Computed values

MACE-MPA-0 (machine-learned potential) run on Hf6ZrTi2 [P6/mmm], (10-10) surface, 8.4 Å film finished: surface energy = 1.95 J/m2